B-substituted wurtzite Al$_{0.67}$Sc$_{0.33}$N (16.7% cation-site substitution), (0001) film, -3% biaxial strain, one Al$_{24}$Sc$_{16}$B$_{8}$N$_{48}$ SQS
functional: DFT (r2SCAN)
remark: the same calculation in r2SCAN+rVV10 missed its lab check
ε$_{xx}$^∞ (x ⊥ c): 5.29
ε∞ (E ∥ c): 5.34

melt-quenched amorphous InGaZnO$_{4}$ (quench rate 270 K/ps), In atom (bonded to 5 O at 2.10 to 2.23 Å), quenched, defect-free, sample ID 4
functional: DFT (r2SCAN)
remark: such values missed their lab check, which had only other elements; a learned potential made the glass
C_Q (e²qQ/h) of ¹¹⁵In: -64 MHz
asymmetry parameter η of the electric field gradient tensor: 0.41

biaxially strained (+1.5%) clean Si(001)-(2×1), reaction Si2H6(g) → SiH3* + SiH3* (dissociative adsorption; the two halves go to the two atoms of one dimer) at whichever two nearby dimer atoms give the lowest path (bare Si and bare Si), 2.44 nm² supercell
functional: r2SCAN+rVV10
Si-Si distance at the transition state (a bond that the reaction forms, shorter of two): 2.54 Å
Si-Si distance at the transition state (a bond that the reaction forms, longer of two): 2.84 Å
TS bond length of the Si–Si bond that is cleaved: 2.54 Å
lower bound on the TS imaginary frequency: 258 1/cm

O(2×2)/Ru(0001) surface with hcp-site O at 1/4 ML coverage, C atom (in C6H18N3Si; bonded to 3 H and N; one of 6 alike) of reacted SiH(NMe2)3 (split into C6H18N3Si (on O) and H (on Ru)), 0.99 nm⁻² coverage
functional: r2SCAN ΔSCF on r2SCAN+rVV10 geometries
remark: its lab check passed, but had no case like this; other products may be lower; the hole is probably overscreened in this small cell
C 1s core-level binding energy relative to E$_{F}$ (calibrated against one experimental peak): 286.17 eV

amorphous SiO$_{2}$ with 4.1 OH groups/nm², C atom (in a molecule with no bond to the surface; bonded to H and 2 C; one of 4 alike) of intact adsorbed benzotriazole, 0.69 nm⁻² coverage
functional: PBEsol ΔSCF on r2SCAN+rVV10 geometries
remark: its lab check passed, but had no case like this; one small patch, and a learned potential made the glass; the surface is metastable, as it has a lower form
C 1s binding energy (referenced to the vacuum level of the adsorbate-free surface, calibrated to one measured line): 290.06 eV

Ag adatom on Ag(1 ML)/Mo(110), pseudomorphic
functional: transition-state theory on RPBE with r2SCAN+rVV10's prefactor
remark: not checked against measurements; the clean slab's structure differs between functionals; the added element's arrangement is assumed
jump rate per path along the easiest diffusion direction at 25 °C: 4.1e+09 s⁻¹
jump rate per path along the easiest diffusion direction at 100 °C: 1.3e+10 s⁻¹
jump rate per path along the easiest diffusion direction at 250 °C: 5.2e+10 s⁻¹

Ta in Im$\bar{3}$m, Ti impurity
functional: DFT (r2SCAN)
remark: this method missed its lab check on differences between solutes
equilibrium activation energy for diffusion by the vacancy mechanism, relative to its most stable site: 3.78 eV

hydroxylated monoclinic HfO$_{2}$($\bar{1}$11) surface with terminal and bridging OH densities of 2.3 and 2.3 nm⁻², respectively, reaction O-H* + Si(nPr)(OMe)3 → O-Si(nPr)(OMe)2* + MeOH (first ligand exchange), 1.31 nm² supercell
functional: HSE06-D3(BJ)//r2SCAN+rVV10
remark: not checked against measurements
binding energy before reaction (negative if bound): -2.23 eV
net reaction energy including product desorption, from separated reactants to separated products: -1.82 eV
reaction energy from separated reactants to separated products, best site found: -2.13 eV
product-complex energy relative to the separated reactants (products adsorbed, not yet desorbed): -2.98 eV
desorption energy of the gaseous product: 1.15 eV

Rh in Fm$\bar{3}$m, (111) biaxial tension, equal in-plane strains, zero out-of-plane normal stress
functional: DFT (r2SCAN)
remark: run without spin, though a magnetic state lies lower at the highest stress
mean in-plane true stress σ$_{∥}$ (biaxial ε = 0.8%): 4.64 GPa
mean in-plane true stress σ$_{∥}$ (biaxial ε = 2%): 10.7 GPa
mean in-plane true stress σ$_{∥}$ (biaxial ε = 4%): 19.0 GPa
mean in-plane true stress σ$_{∥}$ (biaxial ε = 6%): 25.0 GPa
mean in-plane true stress σ$_{∥}$ (biaxial ε = 8%): 29.2 GPa

the gas-phase dissociative ionization e⁻ + ZrCpH3 → ZrCpH2 + H⁺ + 2 e⁻
functional: r2SCAN-D4//ωB97X-D3(BJ)
remark: not checked against measurements
thermodynamic energy threshold E$_{thr}$ at 0 K: 16.63 eV

SiC in P6$_{3}$mc, lattice Si atom given an initial recoil energy, polytype 4H, PKA site: one of the inequivalent sites, coordination: 4 C, cell: 192 atoms, 0 K, recoil angle: ~3° to [10$\bar{1}$0] and 17° to a bonded neighbor's direction, impact parameter: 0.5 Å to C at 1.8 Å along the recoil axis, recoil energy: 24.8 eV, one trajectory
functional: r2SCAN molecular dynamics
potential energy increase ΔU with respect to the ideal lattice after 3.45 fs: 3.58 eV
potential energy increase ΔU with respect to the ideal lattice after 5.19 fs: 7.84 eV
potential energy increase ΔU with respect to the ideal lattice after 8.02 fs: 9.53 eV
potential energy increase ΔU with respect to the ideal lattice after 10.78 fs: 8.98 eV
potential energy increase ΔU with respect to the ideal lattice after 16.79 fs: 14.42 eV
potential energy increase ΔU with respect to the ideal lattice after 24.45 fs: 19.16 eV

wurtzite GaN in P6$_{3}$mc, F interstitial (F$_{\mathrm{i}}$), direction-averaged, defect charge -1, carrier-phonon scattering not included
functional: r2SCAN + T-matrix and Boltzmann transport
remark: this method missed its lab check on dopants that give free carriers; the defect's scattering is probably a little low
critical defect concentration for a 10% drop in κ$_{L}$ at 300 K: 1.9e+19 cm^-3
critical defect concentration for a 50% drop in κ$_{L}$ at 300 K: 2.6e+20 cm^-3

AlAs in F-43m, coherent twin boundary on (111), a rotation twin, under 3% compressive strain along the plane's normal, counting the work against that constant stress
functional: LDA on r2SCAN geometries
remark: not checked against measurements
fault energy per unit area: 12.5 mJ/m²